Simulation summary

hexagonal GaSc3O (space group #194) by SevenNet-l3i5 (machine-learned potential) -> ΔEf -1.53 eV atom⁻¹
monoclinic Ni2Pd2Pt6CoMn (space group #6) by DFT-PBEsol -> ΔEf -0.10 eV atom⁻¹
NaScAsPO7 (space group P1) by MACE-MPA-0 (machine-learned potential) -> ΔEf -2.44 eV atom⁻¹
orthorhombic ordered In0.5Ga0.5As0.25Sb0.75 (space group #38) by r2SCAN+D3(BJ)-ATM -> ΔEf -0.22 eV atom⁻¹
tetragonal ordered Sr0.25Ca0.75Ag (space group #123) by DFT-HSE06 (remark: doubtful: it includes the strain energy of another functional's geometry) -> ΔEf -0.24 eV atom⁻¹
Pt5Cu6Zn (space group Immm) by DFT-r2SCAN -> ΔEf -0.22 eV atom⁻¹
tetragonal Ru2LaSb2 (space group #139) by MACE-MPA-0 (machine-learned potential) -> ΔEf -0.54 eV atom⁻¹
tetragonal Ni3CoSc4 (space group #123) by PET-OMat-S (machine-learned potential) -> ΔEf -0.46 eV atom⁻¹
ZrAsS (space group Immm) by PET-MAD-S 1.6 (machine-learned potential) -> ΔEf -1.43 eV atom⁻¹
rhombohedral AgIrLa2 (space group #166) by SG4 (remark: doubtful: it includes the strain energy of another functional's geometry) -> ΔEf -0.36 eV atom⁻¹
Ba3P2S8 (space group P-3m1) by DFT (LDA) -> ΔEf -1.41 eV atom⁻¹
Sc8BiSbTe6 (space group Fmm2) by PET-OMat-S (machine-learned potential) -> ΔEf -1.09 eV atom⁻¹
tetragonal Ti2HfGe2 (space group #127) by DFT-HSE06 (remark: doubtful: it includes the strain energy of another functional's geometry) -> ΔEf -0.70 eV atom⁻¹
monoclinic ordered CdGeP0.5As1.5 (space group #5) by PET-MAD-S 1.6+D3(BJ) (machine-learned potential) -> ΔEf -0.14 eV atom⁻¹
rhombohedral ZrNaS2 (space group #166) by DFT-r2SCAN -> ΔEf -1.77 eV atom⁻¹
rhombohedral SnPtMg4 (space group #166) by DFT-r2SCAN -> ΔEf -0.41 eV atom⁻¹
Cs2SnBr3ClI2 (space group Fmm2) by DFT-HSE06 -> ΔEf -1.34 eV atom⁻¹
orthorhombic Pd2Ni2PtZr (space group #44) by DFT-PBEsol -> ΔEf -0.47 eV atom⁻¹
monoclinic ordered Mg0.5Zn0.375Cd0.125Te (space group #5) by SCAN+rVV10 (remark: doubtful: it includes the strain energy of another functional's geometry) -> ΔEf -0.69 eV atom⁻¹
HfSnO4 (space group Pnc2) by DFT-r2SCAN -> ΔEf -2.88 eV atom⁻¹
orthorhombic BiCu4Ag2AsSe8 (space group #38) by DFT-PBEsol -> ΔEf -0.10 eV atom⁻¹
CaRhZn2 (space group Cmcm) by optB88-vdW (remark: doubtful: it includes the strain energy of another functional's geometry) -> ΔEf -0.47 eV atom⁻¹
hexagonal Ni4LaCaGe2 (space group #187) by DFT-HSE06 (remark: doubtful: it includes the strain energy of another functional's geometry) -> ΔEf -0.53 eV atom⁻¹
triclinic MgKSbBr5Cl (space group #1) by PET-OMat-S (machine-learned potential) -> ΔEf -1.38 eV atom⁻¹